DFT results

| formula | symmetry | system | theory | remark | result |
|---|---|---|---|---|---|
| tetragonal BaZnSb2 | P4/nmm, #129 | +2.4% biaxial strain in the (001) plane, other dimensions held | HSE12s | doubtful | DOS near EF (about ±0.2 eV) 0.117 states/eV per atom |
| trigonal TiSnPtSe6 | P3m1, #156 | +2% uniaxial strain along [1-100] | DFT-LDA | - | DOS near EF (about ±0.2 eV) 0.243 states/eV per atom; strain energy 2.870 meV/atom; uniaxial stress (tension positive) 2.045 GPa |
| monoclinic AgCu4NiSn2 | Pm, #6 | +1% biaxial strain in the (010) plane | WC | - | DOS near EF (about ±0.2 eV) 0.396 states/eV per atom; strain energy 1.488 meV/atom; direction-averaged in-plane stress σip (positive for tension) 1.555 GPa |
| Ru3Ni2Cu | P4mm | -0.75% biaxial strain in the (001) plane | DFT-LDA | - | DOS near EF (about ±0.2 eV) 1.242 states/eV per atom |
| monoclinic H2V2O5 | C2/m, #12 | -1.2% biaxial strain in the (001) plane | r²SCAN | - | DOS near EF (about ±0.2 eV) 0.207 states/eV per atom; spin polarization near the Fermi level 100 %; maximum local spin moment 1.069 μB; strain energy 3.019 meV/atom; direction-averaged in-plane stress σip (positive for tension) -3.870 GPa |
| CaLaIrAu | Amm2 | on the lattice of CaLaIrNi | vdW-DF-cx | - | DOS near EF (about ±0.2 eV) 0.541 states/eV per atom; Fermi-surface average of vF 4.449 10⁵ m/s |
| tetragonal Ag2CuAl3 | P4/mmm, #123 | on the lattice of Rh2CuAl3 | SCAN | - | DOS near EF (about ±0.2 eV) 0.245 states/eV per atom |
| orthorhombic Sc3Pb7 | Cmmm, #65 | on the lattice of Gd3Pb7 | GGA-PBEsol | - | DOS near EF (about ±0.2 eV) 0.600 states/eV per atom |
| cubic CoNi3Se4 | P-43m, #215 | -1% biaxial strain in the (110) plane | r²SCAN | - | DOS near EF (about ±0.2 eV) 0.616 states/eV per atom; spin polarization near the Fermi level 48.82 %; maximum local spin moment 1.657 μB; orbital magnetic moment of the most magnetic element 0.064 μB; strain energy 1.028 meV/atom; direction-averaged in-plane stress σip (positive for tension) -0.887 GPa |
| Ti4Ru5Al | P4/mmm | -2.4% uniaxial strain along [100] | GGA-PBEsol | - | DOS near EF (about ±0.2 eV) 0.257 states/eV per atom; strain energy 10.71 meV/atom; uniaxial stress (tension positive) -9.957 GPa |
| tetragonal TaPd2Cu | P4/mmm, #123 | on the lattice of TaAu2Cu | M06-SX | - | DOS near EF (about ±0.2 eV) 0.339 states/eV per atom; Fermi-surface average of vF 8.478 10⁵ m/s |
| Sr2IrPtSi2 | P-4m2 | +5.4% shear strain between [100] and [001] | DFT-LDA | - | DOS near EF (about ±0.2 eV) 0.333 states/eV per atom |
| rhombohedral LaCuO3 | - | - | HSE | - | DOS near EF (about ±0.2 eV) 0.169 states/eV per atom |
| 6R-TaS2 | R3m | +2.4% shear strain between [11-20] and [0001] | DFT-LDA | - | DOS near EF (about ±0.2 eV) 0.595 states/eV per atom |
| cubic NbRh2Al | Fm-3m, #225 | - | r²SCAN | - | DOS near EF (about ±0.2 eV) 1.216 states/eV per atom; Fermi-surface average of vF 2.190 10⁵ m/s |
| trigonal MoReGaC | P-3m1, #164 | on the lattice of MoMnGaC | GGA-PBEsol | - | DOS near EF (about ±0.2 eV) 0.704 states/eV per atom |
| orthorhombic Sc2Si3 | Immm, #71 | - | r²SCAN | - | DOS near EF (about ±0.2 eV) 0.232 states/eV per atom |
| HfNiGa | P-62m | +3% biaxial strain in the (0001) plane | SCAN | - | DOS near EF (about ±0.2 eV) 0.414 states/eV per atom |
| cubic La2FeScSe6 | Fm-3m, #225 | - | GGA-PBEsol | - | DOS near EF (about ±0.2 eV) 0.569 states/eV per atom; spin polarization near the Fermi level -83.36 % |
| tetragonal EuMg2Ag4 | I4/mmm, #139 | - | r²SCAN | - | DOS near EF (about ±0.2 eV) 0.656 states/eV per atom; spin polarization near the Fermi level 54.23 %; maximum local spin moment 6.518 μB |
| φ-AgIn2 | I4/mcm | +1.5% uniaxial strain along [001], other dimensions held | HISS | - | DOS near EF (about ±0.2 eV) 0.327 states/eV per atom |
| hexagonal Ti4GaC2Se | P-6m2, #187 | - | SG4 | - | DOS near EF (about ±0.2 eV) 0.263 states/eV per atom |
| tetragonal V2PdCu | P4/mmm, #123 | +1.5% shear strain between [001] and [110] | mBEEF | - | DOS near EF (about ±0.2 eV) 0.803 states/eV per atom; Fermi-surface average of vF 3.375 10⁵ m/s; strain energy 1.134 meV/atom; shear stress τ 1.865 GPa |
| cubic Rh7In | Fm-3m, #225 | - | v2-sregTM | - | DOS near EF (about ±0.2 eV) 1.058 states/eV per atom |